Simulation summary

BaTiOF4 (Pbcm), Ti 2p3/2 level / HSE / binding energy from the valence band top 455.74 eV
potassium iron bromide (KFeBr3) (Pnma), 300 K / r²SCAN+U+rVV10 / median speed (heat carriers along the worst direction) 1.4 km/s / median lifetime (heat carriers along the worst direction) 9.1 ps
K3B6O10Cl (R3m) / r²SCAN (remark: signs depend on the cell's orientation) / second-harmonic coefficient (d22) 1.05 pm/V / second-harmonic coefficient (d33) 0.41 pm/V / second-harmonic coefficient (d31) -0.06 pm/V
LiRaYS3 (Cmcm), at 600 K / r²SCAN / frequency below which heat is carried in 100 nm grains (50%) 75 cm-1 / frequency below which heat is carried in 100 nm grains (90%) 193 cm-1
CsFe2Se3 (Cmcm), at 300 K / r²SCAN+rVV10 / lattice thermal conductivity 1.3 W/(m K) / isotopically pure lattice thermal conductivity 1.4 W/(m K) / lattice thermal conductivity in 100 nm grains 1.1 W/(m K) / lattice thermal diffusivity 0.94 mm²/s / isochoric heat capacity 1.43 MJ/(m³ K) / heat capacity weighted anharmonic linewidth percent of frequency 1.7
cesium neodymium telluride (CsNdTe2) (R-3m), n-type carriers / r²SCAN + spin-orbit coupling / Seebeck coefficient at 300 K (doping 1e+18 per cm³) -520 μV/K / Seebeck coefficient at 300 K (doping 1e+19 per cm³) -324 μV/K / Seebeck coefficient at 300 K (doping 1e+20 per cm³) -144 μV/K / Seebeck coefficient at 300 K (doping 1e+21 per cm³) -41 μV/K
Ba3(PSe4)(PO4) (P-1), holes / HSE06 + spin-orbit coupling / Seebeck coefficient at 300 K (doping 1e+18 per cm³) 512 μV/K / Seebeck coefficient at 300 K (doping 1e+19 per cm³) 314 μV/K / Seebeck coefficient at 300 K (doping 1e+20 per cm³) 120 μV/K / Seebeck coefficient at 300 K (doping 1e+21 per cm³) 26 μV/K
C4H6CdO2S4 (C2/c) / r²SCAN+rVV10 / rms displacement at 298 K (S, a) 0.147 Å / rms displacement at 298 K (S, b) 0.153 Å / rms displacement at 298 K (S, c) 0.132 Å
Zr-Ir-Bi compound ZrIrBi (F-43m) / r²SCAN (remark: signs depend on the cell's orientation) / piezoelectric strain coefficient (d14) -7.7 pC/N
lithium nickel phosphide (LiNi2P2) (I4/mmm) / r²SCAN / highest mode slope 8.2 cm-1/GPa / highest mode Gruneisen parameter 2.17 / least Gruneisen parameter of modes from 50 cm-1 1.2 / bulk modulus 129 GPa
FeAsP (Pmn21), 300 K / r²SCAN / lattice thermal conductivity 42 W/(m K) / isotopically pure lattice thermal conductivity 42 W/(m K) / lattice thermal conductivity in 100 nm grains 24 W/(m K) / lattice thermal diffusivity 16 mm²/s / isochoric heat capacity 2.57 MJ/(m³ K) / heat capacity weighted anharmonic linewidth percent of frequency 0.26
Lu-Ag-Sn compound LuAgSn (P-62m) / r²SCAN / highest phonon energy 23 meV
SrGe(BO3)2 (R-3) / r²SCAN / rms displacement at 298 K (O, c) 0.096 Å / rms displacement at 298 K (O, perpendicular to c) 0.074 Å
KGeON (Pca21), 600 K / r²SCAN / lattice thermal conductivity (a) 2.3 W/(m K) / lattice thermal conductivity (b) 1.1 W/(m K) / lattice thermal conductivity (c) 3.2 W/(m K)
Ba-Pt compound BaPt (P63/mmc) / r²SCAN / plasma energy (a) 2.2 eV / plasma energy (c) 2.5 eV
sodium rhodium chloride (Na3RhCl6) (P-31c) / r²SCAN / electron Frohlich coupling 7.53 / mean longitudinal polar phonon 25 meV
SrLaMgRuO6 (Pc) / r²SCAN / energy above hull 0.0 meV/atom / cohesive energy 5.77 eV/atom / density 6.07 g/cm³
yttrium scandium nitride (Y2ScN3) (P-3m1), holes / HSE06 + spin-orbit coupling / Seebeck coefficient at 600 K (doping 1e+18 per cm³) 595 μV/K / Seebeck coefficient at 600 K (doping 1e+19 per cm³) 398 μV/K / Seebeck coefficient at 600 K (doping 1e+20 per cm³) 215 μV/K / Seebeck coefficient at 600 K (doping 1e+21 per cm³) 77 μV/K
BiSbS3 (Pnma) / r²SCAN and r²SCAN+rVV10 / electronic permittivity 11.6 / ionic permittivity 66.0 / refractive index 3.40 / birefringence 0.666 / reflectance below the gap 0.298 / electronic polarisability 23.1 Å³ per formula unit
barium erbium copper sulfide (BaErCuS3) (Cmcm), 300 K / r²SCAN / median speed (heat carriers along the best direction) 1.5 km/s / median lifetime (heat carriers along the best direction) 11 ps
Sn2Se3S (Pm) / r²SCAN+rVV10 (remark: without LO-TO splitting) / highest zone-center phonon 299 cm⁻¹
Fe-Co compound Fe8Co (I4/mmm) / GGA-PBEsol / phonon-limited resistivity at 300 K 7 μΩ cm
Ni2PdF6 (P42/mnm) / r²SCAN+U / rms displacement along one axis at 298 K (Ni) 0.077 Å / rms displacement along one axis at 298 K (Pd) 0.076 Å / rms displacement along one axis at 298 K (F) 0.105 Å
Sr6YGa(BO3)6 (R-3) / r²SCAN / isochoric specific heat at 298 K 0.522 J/(g K)
half-Heusler ErPdSb / r²SCAN / elastic constant (C11) 160 GPa / elastic constant (C12) 71.1 GPa / elastic constant (C44) 54.2 GPa
SnGe(PO4)2 (C2/m), holes / r²SCAN + spin-orbit coupling / Seebeck coefficient at 600 K (doping 1e+18 per cm³) 778 μV/K / Seebeck coefficient at 600 K (doping 1e+19 per cm³) 579 μV/K / Seebeck coefficient at 600 K (doping 1e+20 per cm³) 381 μV/K / Seebeck coefficient at 600 K (doping 1e+21 per cm³) 187 μV/K
rock-salt TbN / r²SCAN (remark: without LO-TO splitting) / highest zone-center phonon 124 cm⁻¹
FeOF (Pnma) / r²SCAN+U / mean phonon frequency (Fe) 260 cm-1 / mean phonon frequency (O) 458 cm-1 / mean phonon frequency (F) 296 cm-1
barium strontium oxide (Ba3SrO4) (Cmmm), holes / r²SCAN + spin-orbit coupling / Seebeck coefficient at 300 K (doping 1e+18 per cm³) 580 μV/K / Seebeck coefficient at 300 K (doping 1e+19 per cm³) 385 μV/K / Seebeck coefficient at 300 K (doping 1e+20 per cm³) 206 μV/K / Seebeck coefficient at 300 K (doping 1e+21 per cm³) 85 μV/K
platinum oxide (PtO2) (P63mc) / r²SCAN and r²SCAN+rVV10 / static dielectric constant 10
SrYO(BO3) (Pnma), 300 K / r²SCAN / lattice thermal conductivity 3.6 W/(m K) / isotopically pure lattice thermal conductivity 3.7 W/(m K) / lattice thermal conductivity in 100 nm grains 2.7 W/(m K) / lattice thermal diffusivity 1.7 mm²/s / isochoric heat capacity 2.16 MJ/(m³ K) / heat capacity weighted anharmonic linewidth percent of frequency 2.0
C6H6AgClO4 (Cmcm) / r²SCAN+rVV10 (remark: without LO-TO splitting) / highest zone-center phonon 3200 cm⁻¹